Calculated properties

| formula | case | theory | remark | result |
|---|---|---|---|---|
| H adsorbed on clean Mo(110), coverage 14.3 nm⁻² | reaction H(g) → H(surface), in-plane supercell area: 0.84 nm2 | RPBE//r²SCAN+rVV10 | r2SCAN+rVV10 missed its lab check | mean reaction energy between zero coverage and this coverage -2.85 eV |
| Cl adsorbed on clean Pt(110), coverage 2.3 nm⁻² | reaction HCl(g) → Cl(surface) + 1/2 H2(g), in-plane supercell area: 0.87 nm2 | rev-vdW-DF2//r²SCAN+rVV10 | r2SCAN+rVV10 missed its lab check; its electronic state is in doubt; r2SCAN+rVV10's magnetism here may be an artefact | mean reaction energy between zero coverage and this coverage -1.15 eV |
| Cl adsorbed on clean RuAl(110), coverage 16.0 nm⁻² | reaction Cl(g) → Cl(surface), in-plane supercell area: 1.00 nm2 | r²SCAN+rVV10 | this method missed its lab check; a rebuilt layer, which a real surface needn't reach; r2SCAN+rVV10's magnetism here may be an artefact | mean reaction energy between zero coverage and this coverage -3.24 eV |
| rearranged form of α-cristobalite SiO2(101) with NH2, after replacing 3.7 NH2 per nm² by Cl | reaction NH2(surface) + 1/2 Cl2(g) → Cl(surface) + 1/2 N2(g) + H2(g), in-plane supercell area: 1.63 nm2 | rev-vdW-DF2//r²SCAN+rVV10 | not checked against measurements; the surface is metastable, as it has a lower form | mean reaction energy between zero coverage and this coverage -0.28 eV |
| initially bare wurtzite ZnO(10$\bar{1}$0) with 0.7 O per 100 Å² replaced by S | reaction O(surface) + 1/2 S2(g) → S(surface) + 1/2 O2(g), in-plane supercell area: 1.34 nm2 | r²SCAN+rVV10 | not checked against measurements | mean reaction energy between zero coverage and this coverage 0.44 eV |
| clean p(2×2)-reconstructed Si(100) surface with asymmetric (buckled) dimers after uptake of 16.9 F atoms/nm² | reaction 1/2 F2(g) → F(surface), in-plane supercell area: 1.18 nm2 | HSE06//r²SCAN+rVV10 | r2SCAN+rVV10 missed its lab check on metals; a rebuilt layer, which a real surface needn't reach | mean reaction energy between zero coverage and this coverage -4.34 eV; average reaction energy from 13.5 per nm² to this coverage -4.15 eV |
| I adsorbed on clean Al(110), coverage 1.1 nm⁻² | reaction 1/2 I2(g) → I(surface), in-plane supercell area: 0.90 nm2 | r²SCAN+rVV10 | this method missed its lab check | mean reaction energy between zero coverage and this coverage -1.74 eV |
| (0001)-oriented β-phase Si$_{3}$N$_{4}$ with surface densities of 6.0 F/nm² and 6.0 NH/nm², onto which 5.3 HF/nm² have then adsorbed | reaction HF(g) → HF(surface, split or whole), in-plane supercell area: 1.50 nm2 | r²SCAN+rVV10 | not checked against measurements; a rebuilt layer, which a real surface needn't reach | mean reaction energy between zero coverage and this coverage -1.01 eV; average reaction energy from 4.0 per nm² to this coverage -1.12 eV |
| hydroxylated α-Al$_{2}$O$_{3}$(0001) with 15.3 × 10¹⁴ bridging OH cm⁻² and 5.8 × 10¹⁴ adsorbed HCl cm⁻² | reaction HCl(g) → HCl(surface, split or whole), in-plane supercell area: 1.37 nm2 | (RPA+rSE)@PBEsol//r²SCAN+rVV10 | not checked against measurements | mean reaction energy between zero coverage and this coverage -0.54 eV |
| initially bare rutile TiO2(110), after replacing 0.9 O per nm² by 2 F each | reaction O(surface) + 2 HF(g) → 2 F(surface) + H2O(g), 1.15 nm² cell | r²SCAN+rVV10 | not checked against measurements; a rebuilt layer, which a real surface needn't reach; sensitive to the slab's thickness | mean reaction energy between zero coverage and this coverage -2.06 eV |
| Br adsorbed on clean Cu(110), coverage 1.4 nm⁻² | reaction Br(g) → Br(surface), in-plane supercell area: 0.72 nm2 | rev-vdW-DF2//r²SCAN+rVV10 | r2SCAN+rVV10 missed its lab check | mean reaction energy between zero coverage and this coverage -3.25 eV |
| rearranged form of fluorinated β-Ga2O3(010), with terminal F and bridging F, after replacing 0.7 O per nm² by 2 F each | reaction O(surface) + 2 HF(g) → 2 F(surface) + H2O(g), in-plane supercell area: 1.37 nm2 | HSE06//r²SCAN+rVV10 | not checked against measurements | mean reaction energy between zero coverage and this coverage -0.46 eV |
| hydroxylated rutile SnO2(110), with 4.7 terminal OH and 4.7 bridging OH per nm², after adsorbing 0.8 HF per nm² | reaction HF(g) → HF(surface, split or whole), 1.29 nm² cell | r²SCAN+rVV10 | not checked against measurements; sensitive to the slab's thickness | mean reaction energy between zero coverage and this coverage -0.94 eV |
| Cl adsorbed on clean NiAl(110), coverage 17.3 nm⁻² | reaction 1/2 Cl2(g) → Cl(surface), in-plane supercell area: 0.92 nm2 | RPBE//r²SCAN+rVV10 | r2SCAN+rVV10 missed its lab check; a rebuilt layer, which a real surface needn't reach | mean reaction energy between zero coverage and this coverage -1.41 eV; average reaction energy from 13.0 per nm² to this coverage -1.15 eV |
| AlN(0001) after 1.0 HF per nm² adsorb on a surface having three Al–NH$_{2}$ and one Al–NH$_{3}$ per four top-layer Al atoms | reaction HF(g) → HF(surface, split or whole), in-plane supercell area: 1.00 nm2 | RPBE//r²SCAN+rVV10 | not checked against measurements; the polar slab has an unscreened field | mean reaction energy between zero coverage and this coverage -1.76 eV |
| hydroxylated m-HfO$_{2}$($\bar{1}$11) (2.3 nm⁻² terminal OH, 2.3 nm⁻² bridging OH) with 0.8 nm⁻² adsorbed HF | reaction HF(g) → HF(surface, split or whole), in-plane supercell area: 1.31 nm2 | (RPA+rSE)@PBEsol//r²SCAN+rVV10 | not checked against measurements; rSE may overbind here | mean reaction energy between zero coverage and this coverage -1.96 eV |
| (111)-oriented bixbyite In$_{2}$O$_{3}$ with 10.1 oxygen atoms per nm² of its clean surface exchanged for fluorine at 2 F per O | reaction O(surface) + F2(g) → 2 F(surface) + 1/2 O2(g), in-plane supercell area: 1.78 nm2 | r²SCAN+rVV10 | not checked against measurements; a rebuilt layer, which a real surface needn't reach | mean reaction energy between zero coverage and this coverage -4.70 eV |
| (010) surface of NiSi (indexed in Pnma with b as the shortest axis), initially clean, following adsorption of 10.6 hydrogen atoms per nm² | reaction H(g) → H(surface), in-plane supercell area: 1.13 nm2 | rev-vdW-DF2//r²SCAN+rVV10 | not checked against measurements; a rebuilt layer, which a real surface needn't reach; the starting surface has a lower form | mean reaction energy between zero coverage and this coverage -2.77 eV |
| initially bare amorphous InGaZnO$_{4}$ surface after substitution of 2 F for each of 7.7 O atoms per nm² | reaction O(surface) + 2 HF(g) → 2 F(surface) + H2O(g), in-plane supercell area: 1.16 nm2 | RPBE//r²SCAN+rVV10 | not checked against measurements; a rebuilt layer, which a real surface needn't reach; one patch of a glass that a learned potential made | mean reaction energy between zero coverage and this coverage -1.16 eV; average reaction energy from 6.0 per nm² to this coverage -0.99 eV |
| initially bare monoclinic ZrO2(-111), after replacing 10.5 O per nm² by 2 F each | reaction O(surface) + 2 HF(g) → 2 F(surface) + H2O(g), 1.33 nm² cell | r²SCAN+rVV10 | not checked against measurements; a rebuilt layer, which a real surface needn't reach | mean reaction energy between zero coverage and this coverage -1.71 eV; average reaction energy from 6.8 per nm² to this coverage -1.32 eV |
| initially bare TiN(100), after adsorbing 5.6 F per nm² | reaction 1/2 F2(g) → F(surface), 0.71 nm² cell | r²SCAN+rVV10 | not checked against measurements | mean reaction energy between zero coverage and this coverage -4.54 eV; average reaction energy from 2.8 per nm² to this coverage -4.46 eV |
| initially bare Ge(100), with buckled dimers (p(2×2)), after adsorbing 12.5 Cl per nm² | reaction Cl(g) → Cl(surface), 1.28 nm² cell | r²SCAN+rVV10 | this method missed its lab check on metals; a rebuilt layer, which a real surface needn't reach | mean reaction energy between zero coverage and this coverage -3.11 eV |
| HF-adsorbed GaAs(110) (surface density 4.4 HF nm⁻², no preadsorbed species) | reaction HF(g) → HF(surface, split or whole), in-plane supercell area: 1.35 nm2 | r²SCAN+rVV10 | this method missed its lab check on metals | mean reaction energy between zero coverage and this coverage -1.12 eV; average reaction energy from 2.2 per nm² to this coverage -1.18 eV |
| H adsorbed on clean InP(110), coverage 16.3 nm⁻² | reaction 1/2 H2(g) → H(surface), in-plane supercell area: 1.47 nm2 | rev-vdW-DF2//r²SCAN+rVV10 | r2SCAN+rVV10 missed its lab check on metals; a rebuilt layer, which a real surface needn't reach | mean reaction energy between zero coverage and this coverage 0.03 eV; average reaction energy from 12.2 per nm² to this coverage 0.10 eV |
| MgO(100), bare before modification, with each of 5.7 O per nm² replaced by 2 Cl | reaction O(surface) + 2 HCl(g) → 2 Cl(surface) + H2O(g), in-plane supercell area: 1.41 nm2 | r²SCAN+rVV10 | not checked against measurements; a rebuilt layer, which a real surface needn't reach | mean reaction energy between zero coverage and this coverage -1.10 eV; average reaction energy from 2.8 per nm² to this coverage -0.99 eV |
| initially bare Si0.5Ge0.5(100), with buckled dimers (p(2×2)), after adsorbing 6.5 Br per nm² | reaction 1/2 Br2(g) → Br(surface), 1.23 nm² cell | RPA@PBEsol//r²SCAN+rVV10 | r2SCAN+rVV10 missed its lab check on metals; one random arrangement of the alloy | mean reaction energy between zero coverage and this coverage -2.08 eV |
| initially bare W(110), after adsorbing 4.7 O per nm² | reaction O(g) → O(surface), 0.85 nm² cell | rev-vdW-DF2//r²SCAN+rVV10 | r2SCAN+rVV10 missed its lab check | mean reaction energy between zero coverage and this coverage -7.44 eV |
| GaN(0001) after 1.9 HCl per nm² adsorb on a surface having three Ga–OH and one Ga–H$_{2}$O per four top-layer Ga atoms | reaction HCl(g) → HCl(surface, split or whole), in-plane supercell area: 1.05 nm2 | RPBE//r²SCAN+rVV10 | not checked against measurements; a rebuilt layer, which a real surface needn't reach; the polar slab has an unscreened field; the starting surface has a lower form | mean reaction energy between zero coverage and this coverage -0.81 eV; average reaction energy from 1.0 per nm² to this coverage -0.86 eV |